Simulation summary

Cu3Rb2O4 (No. 139) by r2SCAN+U+rVV10 (remark: the magnetic order is undecided) → maximum on-site magnetic moment 0.64 Bohr magnetons, saturation magnetic polarisation J_s 0.04 T, absolute DOS spin polarization at E_F 85 %, FM stabilisation energy against the most favourable competing order -68 meV per magnetic atom
Hf6Sc5N12 (No. 12) by r2SCAN → shear modulus G 171 GPa, modulus of elasticity in tension 413 GPa
Al15RuCo15B (No. 7) by r2SCAN → volume per atom 11.2 Å3/atom
RbTcO4 (Pbcn) by r2SCAN+rVV10 → compression modulus 20 GPa
Ti13Sn8N7 (R3m) by r2SCAN (remark: the magnetic order is undecided) → maximum on-site magnetic moment 0.07 Bohr magnetons, saturation magnetic polarisation J_s 0.00 T, absolute DOS spin polarization at E_F 0.00 %, FM stabilisation energy against the most favourable competing order 0.0 meV per magnetic atom
ScTi5N6 (C2/m) by r2SCAN → density 5.23 g/cm³, energy relative to the most stable decomposition products 9 meV/atom, cohesive energy E_c 6.66 eV atom⁻¹, electronic DOS g(E_F) 0.36 per eV per atom
Al3CuTi2 (No. 166) by r2SCAN → ΔH_f -0.44 eV atom⁻¹
Au4Ti5C4 (No. 166) by r2SCAN → shear modulus G 89 GPa, modulus of elasticity in tension 231 GPa
Cr3Te2Se2 (No. 12) by r2SCAN → maximum on-site magnetic moment 3.39 Bohr magnetons, saturation magnetic polarisation J_s 0.73 T, absolute DOS spin polarization at E_F 100 %, FM stabilisation energy against the most favourable competing order 28 meV per magnetic atom
Zn4CdO5 (No. 33), (130) surface plane by r2SCAN → surface formation energy 1.06 J/m2
IrMnP (No. 62) by r2SCAN → maximum on-site magnetic moment 3.66 Bohr magnetons, saturation magnetic polarisation J_s 1.01 T, absolute DOS spin polarization at E_F 2 %, FM stabilisation energy against the most favourable competing order 51 meV per magnetic atom
Ni11Y3 (No. 225), (311) surface plane by r2SCAN → surface formation energy 1.64 J/m2
Re4V3N5 (No. 187), (10-11) surface plane by r2SCAN → surface formation energy 3.18 J/m2
Cu2IrLa4Si3HBr (No. 160) by r2SCAN → magnetization M 0.03 Bohr magnetons per atom
In3KAs2Se2 (No. 119) by r2SCAN+rVV10 → volume per atom 28.9 Å3/atom
Ge10Si7 (No. 166) by HSE06 → calculated direct gap E_g^dir 1.64 eV, calculated energy gap including spin-orbit interaction 1.64 eV, density 3.62 g/cm³, energy relative to the most stable decomposition products 53 meV/atom